DFT results

- Cu3Au-type PtCu₃, +1.2% (001) biaxial strain: LDA DOS near EF (about ±0.2 eV) 0.478 states/eV per atom
- tetragonal MnAg₂AuS₄ (No. 121), +0.5% (001) biaxial strain: r²SCAN DOS near EF (about ±0.2 eV) 0.487 states/eV per atom, spin polarization near EF 51.02 %, max. atomic spin moment ms 3.053 μB, strain energy Es 0.106 meV atom⁻¹, mean biaxial stress (tension positive) 0.126 GPa
- rhombohedral TiGaN₂ (No. 160): r²SCAN+SOC DOS near EF (about ±0.2 eV) 0.318 states/eV per atom
- monoclinic CdCuVO₄ (No. 8): r²SCAN DOS near EF (about ±0.2 eV) 0.400 states/eV per atom, spin polarization near EF 51.12 %, max. atomic spin moment ms 0.548 μB
- orthorhombic Cu₂GeTe₃ (No. 44), -1% (010) biaxial strain: HSE06 DOS near EF (about ±0.2 eV) 0.058 states/eV per atom, strain energy Es 1.727 meV atom⁻¹, mean biaxial stress (tension positive) -1.048 GPa
- Ba2Sr2Zn (P4/mmm): GGA-PBEsol DOS near EF (about ±0.2 eV) 1.263 states/eV per atom, G_VRH 7.90 GPa, Young's modulus (Voigt–Reuss–Hill average) 20.06 GPa, elastic stiffness coefficient c11 28.06 GPa, elastic stiffness coefficient c12 8.69 GPa, elastic stiffness coefficient c13 6.86 GPa
- α-TiAu, +2.4% axial strain along [001] at fixed cross-section: r²SCAN DOS near EF (about ±0.2 eV) 0.508 states/eV per atom, avg. Fermi velocity vF 4.448 10⁵ m/s, strain energy Es 6.114 meV atom⁻¹, uniaxial tensile stress (negative in compression) 4.643 GPa
- orthorhombic CaInGa₂ (No. 63): r²SCAN DOS near EF (about ±0.2 eV) 0.368 states/eV per atom
- Ti2VCN2 (I4/mmm): LDA DOS near EF (about ±0.2 eV) 0.390 states/eV per atom
- GaAlO2 (R-3m): GGA-PBEsol DOS near EF (about ±0.2 eV) 0.023 states/eV per atom
- trigonal Ta₄Nb₂C₃ (No. 157): AM05 DOS near EF (about ±0.2 eV) 0.281 states/eV per atom
- tetragonal Zn₄Cu (No. 139), constrained to the Pt₄Cu lattice: WC DOS near EF (about ±0.2 eV) 0.296 states/eV per atom